Simulation summary

formula & symmetry & system & functional & result \\
\hline
BaSr2AlO4F & I4/mcm & - & hybrid DFT (HSE06) & calculated band-gap energy 6.12 eV \\
VHfO5 & P2/c, monoclinic & - & r2SCAN+U & B_0 39 GPa \\
Ba3SnSi3Se & Cmce & no spin & r2SCAN+rVV10 & enthalpy of formation -0.98 eV/atom \\
Ta4Se9 & R3m, rhombohedral & (0001) facet & r2SCAN+rVV10 & γ_surf 0.11 J/m^2 \\
CuNi4Hf & R3m, rhombohedral & - & DFT (r2SCAN) & enthalpy of formation -0.27 eV/atom \\
HfPb2O6 & Pbcn, orthorhombic & - & DFT (r2SCAN) & modulus of rigidity 60 GPa; elastic modulus (E) 158 GPa \\
Pd2HfLi & I4/mmm, tetragonal & - & DFT (r2SCAN) & B_0 132 GPa \\
Ir3Os5W5Ti3Li3Si8 & Amm2, orthorhombic & - & DFT (r2SCAN) & mass density 11.55 g/cm^3; formation energy ΔE_cp relative to the most competing phases 91 meV/atom; E_coh per atom 6.34 eV/atom; DOS at E_F 0.03 per eV per atom \\
Ti6O & P-31c, trigonal & - & DFT (r2SCAN) & mass density 4.73 g/cm^3; formation energy ΔE_cp relative to the most competing phases -13 meV/atom; E_coh per atom 5.31 eV/atom; DOS at E_F 0.53 per eV per atom \\
AlSbI4Br2 & P-1 & - & hybrid DFT (HSE06) & calculated band-gap energy 2.76 eV \\
ThCo2Be3Al6 & P6/mmm & (21-30) surface, no spin & DFT (r2SCAN) & γ_surf 1.77 J/m^2 \\
Au2TaTi2HfN2 & P21/m, monoclinic & - & DFT (r2SCAN) & calculated band-gap energy 0.00 eV \\